Computed values

ωB97X-D3(BJ) run on gaseous IrHF3⁺, singlet, cation of: trifluorohydridoiridium finished: net Hirshfeld charge on the Ir atom = 0.95 e, net Hirshfeld charge on the H atom = 0.14 e, Hirshfeld (stockholder) charge of each F atom = -0.03 e
ωB97X-D3(BJ) run on gaseous Ir(C5Me5)(C2H4)2, name: bis(ethylene)(pentamethylcyclopentadienyl)iridium finished: net Hirshfeld charge on the Ir atom = 0.20 e, Hirshfeld charge on the pentamethylcyclopentadienyl ligand = 0.08 e, Hirshfeld charge on each ethylene ligand = -0.14 e
ωB97X-D3(BJ) run on gaseous IrOBr4⁺, singlet, rearranged, cation of: tetrabromooxoiridium finished: net Hirshfeld charge on the Ir atom = 0.46 e, net Hirshfeld charge on the O atom = -0.09 e, minimum Hirshfeld charge on a single Br atom = 0.06 e, most positive bromine Hirshfeld atomic charge = 0.31 e
ωB97X-D3(BJ) run on gaseous Ir(PF3)3⁺, singlet, cation of: tris(trifluorophosphine)iridium finished: net Hirshfeld charge on the Ir atom = 0.02 e, least positive Hirshfeld charge on one trifluorophosphine ligand = 0.32 e, most positive Hirshfeld charge on one trifluorophosphine ligand = 0.33 e
ωB97X-D3(BJ) run on gaseous IrCp(OH2)⁺, doublet, cation of: aqua(cyclopentadienyl)iridium finished: net Hirshfeld charge on the Ir atom = 0.26 e, net Hirshfeld charge on the C₅H₅ ligand = 0.41 e, Hirshfeld charge on the aqua ligand = 0.33 e, Hirshfeld spin density on Ir = 0.76, Hirshfeld spin population on the Cp ligand = 0.22, Hirshfeld spin population on the aqua ligand = 0.03
ωB97X-D3(BJ) run on gaseous IrH(CO)4, name: tetracarbonylhydridoiridium finished: net Hirshfeld charge on the Ir atom = 0.01 e, net Hirshfeld charge on the H atom = -0.03 e, lowest CO ligand charge (Hirshfeld) = -0.01 e, most positive Hirshfeld charge on a single CO ligand = 0.05 e
ωB97X-D3(BJ) run on gaseous Ir(acac)(cod), name: (acetylacetonato)(1,5-cyclooctadiene)iridium finished: net Hirshfeld charge on the Ir atom = 0.20 e, Hirshfeld fragment charge q(acac) = -0.13 e, Hirshfeld charge on the 1,5-cyclooctadiene ligand = -0.07 e
ωB97X-D3(BJ) run on gaseous IrCl, name: iridium monochloride finished: net Hirshfeld charge on the Ir atom = 0.17 e, net Hirshfeld charge on the Cl atom = -0.17 e, Hirshfeld spin density on Ir = 1.88, Hirshfeld spin density on Cl = 0.12
ωB97X-D3(BJ) run on gaseous IrF2(NH2)⁺, doublet, cation of: amidodifluoroiridium finished: net Hirshfeld charge on the Ir atom = 0.77 e, Hirshfeld (stockholder) charge of each F atom = -0.07 e, Hirshfeld charge of the amido ligand = 0.36 e, Hirshfeld spin density on Ir = 0.81, integrated spin density on each F atom (Hirshfeld partitioning) = 0.13, Hirshfeld spin population on the NH2 ligand = -0.07
ωB97X-D3(BJ) run on gaseous IrFCl3⁻, triplet, anion of: trichlorofluoroiridium finished: net Hirshfeld charge on the Ir atom = 0.22 e, net Hirshfeld charge on the F atom = -0.32 e, Hirshfeld (stockholder) charge of each Cl atom = -0.30 e, Hirshfeld spin density on Ir = 1.55, Hirshfeld spin density on F = 0.10, integrated spin density on each Cl atom (Hirshfeld partitioning) = 0.12
ωB97X-D3(BJ) run on gaseous IrBr(CO), name: bromo(carbonyl)iridium finished: net Hirshfeld charge on the Ir atom = 0.30 e, net Hirshfeld charge on the Br atom = -0.29 e, net Hirshfeld charge on coordinated CO = -0.01 e, Hirshfeld spin density on Ir = 1.97, Hirshfeld spin density on Br = 0.01, Hirshfeld fragment spin population ρ_spin of the carbonyl ligand = 0.02
ωB97X-D3(BJ) run on gaseous IrCl2Br2, name: dibromodichloroiridium (remark: a ground state's spin is unsure) finished: net Hirshfeld charge on the Ir atom = 0.32 e, Hirshfeld (stockholder) charge of each Cl atom = -0.14 e, Hirshfeld (stockholder) charge of each Br atom = -0.03 e, Hirshfeld spin density on Ir = 0.62, integrated spin density on each Cl atom (Hirshfeld partitioning) = 0.14, integrated spin density on each Br atom (Hirshfeld partitioning) = 0.05
ωB97X-D3(BJ) run on gaseous Ir(Me-amd)(C2H4)2⁺, doublet, cation of: (N,N'-dimethylacetamidinato)bis(ethylene)iridium finished: net Hirshfeld charge on the Ir atom = 0.39 e, Hirshfeld charge on the N,N'-dimethylacetamidinato ligand = 0.31 e, Hirshfeld charge on each ethylene ligand = 0.15 e, Hirshfeld spin density on Ir = 0.73, Hirshfeld spin population on the N,N'-dimethylacetamidinato ligand = 0.24, Hirshfeld spin population on each ethylene ligand = 0.02
ωB97X-D3(BJ) run on gaseous Ir(EtCp)(cod), name: (1,5-cyclooctadiene)(ethylcyclopentadienyl)iridium finished: net Hirshfeld charge on the Ir atom = 0.19 e, EtCp ligand charge (Hirshfeld) = 0.01 e, Hirshfeld charge on the 1,5-cyclooctadiene ligand = -0.20 e
ωB97X-D3(BJ) run on gaseous Ir(C2H4)⁺, triplet, cation of: (ethylene)iridium finished: net Hirshfeld charge on the Ir atom = 0.69 e, Hirshfeld charge of the ethene ligand = 0.31 e, Hirshfeld spin density on Ir = 1.95, Hirshfeld spin population on the ethylene ligand = 0.06
ωB97X-D3(BJ) run on gaseous Ir(MeCp)⁻, quartet, anion of: (methylcyclopentadienyl)iridium finished: net Hirshfeld charge on the Ir atom = -0.45 e, total Hirshfeld charge of the CH₃C₅H₄ fragment = -0.55 e, Hirshfeld spin density on Ir = 2.54, integrated Hirshfeld spin density on the methylcyclopentadienyl ligand = 0.46
ωB97X-D3(BJ) run on gaseous IrH(PF3)2, name: hydridobis(trifluorophosphine)iridium finished: net Hirshfeld charge on the Ir atom = -0.08 e, net Hirshfeld charge on the H atom = 0.00 e, Hirshfeld charge on each trifluorophosphine ligand = 0.04 e
ωB97X-D3(BJ) run on gaseous Ir(NMe2)2, name: bis(dimethylamido)iridium finished: net Hirshfeld charge on the Ir atom = 0.08 e, q_Hirshfeld per NMe2 ligand = -0.04 e, Hirshfeld spin density on Ir = 0.98, Hirshfeld spin population summed over the atoms of each NMe2 ligand = 0.01
ωB97X-D3(BJ) run on gaseous Ir(acac)3, name: tris(acetylacetonato)iridium finished: net Hirshfeld charge on the Ir atom = 0.36 e, Hirshfeld charge on each acetylacetonato ligand = -0.12 e
ωB97X-D3(BJ) run on gaseous IrCp(C2Me2), name: (2-butyne)(cyclopentadienyl)iridium finished: net Hirshfeld charge on the Ir atom = 0.07 e, net Hirshfeld charge on the C₅H₅ ligand = 0.00 e, Hirshfeld charge on the 2-butyne ligand = -0.07 e
ωB97X-D3(BJ) run on gaseous IrMe⁻, doublet, anion of: methyliridium finished: net Hirshfeld charge on the Ir atom = -0.65 e, charge on the methyl ligand from Hirshfeld population analysis = -0.35 e, Hirshfeld spin density on Ir = 1.01, Hirshfeld spin population on the methyl ligand = -0.01
ωB97X-D3(BJ) run on gaseous IrH⁻, doublet, anion of: iridium monohydride finished: net Hirshfeld charge on the Ir atom = -0.86 e, net Hirshfeld charge on the H atom = -0.14 e, Hirshfeld spin density on Ir = 1.01, Hirshfeld spin density on H = -0.01
ωB97X-D3(BJ) run on gaseous Ir(MeCp)⁺, doublet, cation of: (methylcyclopentadienyl)iridium finished: net Hirshfeld charge on the Ir atom = 0.46 e, total Hirshfeld charge of the CH₃C₅H₄ fragment = 0.55 e, Hirshfeld spin density on Ir = 0.76, integrated Hirshfeld spin density on the methylcyclopentadienyl ligand = 0.24
ωB97X-D3(BJ) run on gaseous IrCl4⁺, singlet, cation of: iridium tetrachloride finished: net Hirshfeld charge on the Ir atom = 0.53 e, Hirshfeld (stockholder) charge of each Cl atom = 0.12 e